* alpha-quartz O₂Si, nearest-neighbor P_Si–Hf_Si pair, q = +1, point group C1: PBEsol at r²SCAN's lattice average P–O bond length over 4 bonds to the defect P 1.540 Å